PET-OMat-S (machine-learned potential) predicts that Mn2MoN in R-3m, no. 166 (remark: not the ground state) has a lowest zone-centre optic mode frequency (negative when imaginary) of 71.78 cm⁻¹.
evGW@r2SCAN predicts that Ga2SeS in Cm, no. 8 (remark: doubtful: the step to a band edge, which was taken from another method's bands, may not hold here) has a theoretical band gap Eg of 2.56 eV.
LAK predicts that mercury(II) telluride in F-43m, no. 216 (-2% biaxial strain in the (110) plane) has a theoretical band gap Eg of 0.00 eV. Experiment gives unstrained HgTe (zincblende, F-43m) a band gap of 0.0 eV (298 K, zero-gap, direct).
DFT-PBEsol predicts that B4SbAsP2 in Pm, no. 6 has a volume of 13.5 A^3/atom.
r2SCAN+rVV10 gives MnPt2Se6 in C2/m (no spin) a ΔE vs. FM start of 2171 meV per Mn atom.
DFT-HSE06 predicts that Rb2CuAuC4 in P4/mmm, no. 123 has a theoretical band gap Eg of 2.95 eV.
r2SCAN+D3(BJ) predicts that Hf2VS4Se2 in P3m1, no. 156 has a max. atomic spin moment ms of 1.200 μB.
DFT-PBEsol predicts that potassium tetrahydridozincate in I4/mmm, no. 139 has a theoretical direct band gap of 2.530 eV.
MACE-MPA-0 (machine-learned potential) predicts that Sc2GaAlN4 in I-4, no. 82 (-1.5% uniaxial strain along [110]) has an E_strained − E_unstrained of 1.169 meV atom⁻¹ and a longitudinal stress in uniaxial tension (+) or compression (−) of -2.002 GPa.
DFT-PBEsol predicts that Au5Cu4Bi in P3m1, no. 156 has a volume of 16.9 A^3/atom.
PET-OMat-S (machine-learned potential) predicts that MgK2SiTeSe3 in Cm, no. 8 has a volume of 29.7 A^3/atom.
OFR2 predicts that Mn3NP in Cmcm, no. 63 (spins ferromagnetic) has an electronic density of states near the Fermi level (within about 0.4 eV) of 0.678 states/eV per atom, a spin polarisation of the electronic states near the Fermi level of -17.74 % and a max. atomic spin moment ms of 2.526 μB.
GW (G₀W₀@HSE06) predicts that trifluoroarsine in Ama2, no. 40 has a theoretical direct band gap of 9.944 eV and a median optical transition energy E_med of 14.29 eV.
DFT-HSE06 gives BaGa2GeO6 in R-3, no. 148 (R-3 order with 67% unlike pairs) a lattice parameter a of 5.052 Å, a c of 18.72 Å, a crystallographic density Dx of 5.361 g/cm3 and an avg. NN distance rNN of 1.995 Å.
DFT-PBEsol predicts that TiCo5Pt4 in P4/mmm, no. 123 has a net magnetic moment μ of 0.87 μB/atom.
PBEsol+SOC gives Zr2Mn6B in Fm-3m (spins parallel) a max. atomic spin moment ms of 1.833 μB and a largest magnitude of the atomic orbital moment μL of 0.025 μB.
DFT-r2SCAN predicts that RbAgCdS2 in P2/c, no. 13 has a volume of 27.1 A^3/atom.
DFT-PBEsol predicts that tetragonal yttrium disilicide (+1% biaxial strain in the (110) plane) has an electronic density of states near the Fermi level (within about 0.2 eV) of 0.401 states/eV per atom, an E_strained − E_unstrained of 2.150 meV atom⁻¹ and a mean in-plane stress σ∥ (positive = tensile) of 1.822 GPa.
HSE03 gives Pb5S2SeTe2 in I4mm, no. 107 (at 2 GPa) a theoretical direct band gap of 0.593 eV.
DFT (LDA) predicts that CdGeCl4 in C2/m, no. 12 (remark: doubtful: it includes the strain energy of another functional's geometry) has an enthalpy of formation of -1.08 eV/atom.
DFT-r2SCAN predicts that AgLi2LaBi2 in P-3m1 has a lowest zone-centre optic mode frequency (negative when imaginary) of 30.56 cm⁻¹.
PET-OMat-S (machine-learned potential) gives CuPd6Sb2 in P-62m, no. 189 (remark: without LO-TO splitting) a highest-frequency Γ mode without LO–TO splitting of 207 cm⁻¹.
DFT-HSE06 predicts that Be2Si2NAs3 in C2 has a theoretical direct band gap of 1.536 eV and a median optical transition energy E_med of 5.594 eV.
DFT-PBEsol predicts that Cr2Mo5 in C2/m, no. 12 has a lowest zone-centre optic mode frequency (negative when imaginary) of 138.5 cm⁻¹.